Simulation summary

Compound  Case  Functional  Remark  Distance from the added O to the nearest Zr (after relaxation) [Å]  Distance from the added O to the nearest O (after relaxation) [Å]  Distance from the added O to the nearest Hf (after relaxation) [Å]
a shorted capacitor of polar (Pca21) Hf0.5Zr0.5O2 (001) between Ti-ended TiN(111) electrodes  8 cation planes thick, ordered alloy, rock-salt TiN strained to fit the film, abrupt single-domain model, polarization counted from cubic fluorite, polarized from bottom to top, with one added O atom between cation planes 1 and 2 from the bottom, one per 79 Å², neutral cell  r²SCAN+rVV10  not checked against measurements; the film became distorted at an interface  2.07  2.26  2.10